## trigonal GaInP₂ (No. 156), uniaxially strained by +2% along [0001]
PBEsol results
mean transverse strain: -0.414 %

## SrPbHf2O6 (P4/mmm)
PBEsol results
calculated smallest direct gap: 3.247 eV